Calculated properties

Formula  Symmetry  System  Method  Result
tetragonal intermetallic SmMn2Sn2  I4/mmm, tetragonal  -  PBEsol+SOC  net magnetic moment μ 1.15 Bohr magnetons per atom
rhombohedral intermetallic Ti3V3MoFe  R-3, rhombohedral  -  DFT-HSE06  near-Fermi-level density of states (DOS, window half-width ≈ 0.4 eV) 0.729 states/eV per atom
CrVZrN3  P3m1  +1.5% biaxial strain in the (0001) plane  DFT-PBEsol  average volume per atom 9.7 A^3/atom
NbPtS4  P2/m  -  rVV10  average volume per atom 20.3 A^3/atom
orthorhombic Ag2SnS2Te  Imm2, orthorhombic  -  PET-OMat-S (machine-learned potential)  Hill shear modulus 12.48 GPa; Hill-averaged Young's modulus 34.07 GPa; VRH Poisson's ratio 0.365; aggregate compressional wave velocity V_P 3.354 km s⁻¹; v_t (polycrystal) 1.546 km s⁻¹; Θ_D (elastic) 171.0 K
hexagonal In5C3N  P6_3mc, hexagonal  -  DFT-r2SCAN  bulk elastic modulus 112 GPa
cubic intermetallic CaLi  Pm-3m, cubic  -  rSCAN  near-Fermi-level density of states (DOS, window half-width ≈ 0.2 eV) 0.857 states/eV per atom; ⟨v_F⟩ 5.997 10⁵ m/s
hexagonal intermetallic LuGa2  P6/mmm, hexagonal  -  DFT-PBEsol  near-Fermi-level density of states (DOS, window half-width ≈ 0.2 eV) 0.357 states/eV per atom; ⟨v_F⟩ 7.004 10⁵ m/s; Hill shear modulus 52.06 GPa; Hill-averaged Young's modulus 129.9 GPa; elastic constant C11 167.2 GPa; elastic constant C12 44.74 GPa
monoclinic Ba2Ge2AsP3  C2, monoclinic  uniaxial strain ∥ [001]: +0.8%  DFT-HSE06  unit cell dimension a 10.79 Å; b 7.198 Å; c-axis length 7.332 Å; density 4.603 g/cm³; mean nearest-neighbour distance 2.562 Å; minimum first-shell coordination distance d_min of P 2.326 Å
Ta2Fe3Co  P63/mmc  -  MACE-MPA-0 (machine-learned potential)  bulk elastic modulus 187 GPa
monoclinic C4H7BrINS2  Cc, monoclinic  external pressure of 12 GPa  PET-OMAD-S+D3(BJ) (machine-learned potential)  lowest optical-branch frequency at the BZ center (negative for an imaginary mode) 62.50 cm-1
rhombohedral intermetallic NbMo  R-3m, rhombohedral  -  PET-OMAD-S (machine-learned potential)  Hill shear modulus 42.38 GPa; Hill-averaged Young's modulus 118.7 GPa; total energy with respect to the Imm2 structure 373.5 meV/atom; VRH Poisson's ratio 0.401; aggregate compressional wave velocity V_P 5.234 km s⁻¹; v_t (polycrystal) 2.132 km s⁻¹
cubic potassium tantalum aluminum oxide K2TaAlO6  Fm-3m, cubic  -  DFT-PBEsol  calculated bandgap energy 0.00 eV
HfNbZr2Ti4As4  Amm2  -  DFT-r2SCAN  average volume per atom 17.2 A^3/atom
monoclinic intermetallic Co2Cu3Fe3  Pm, monoclinic  -  EAM (force field)  lowest optical-branch frequency at the BZ center (negative for an imaginary mode) 105.9 cm-1
orthorhombic intermetallic Rh5Ni  Cmmm, orthorhombic  -  PBEsol+DMFT  calculated bandgap energy 0.00 eV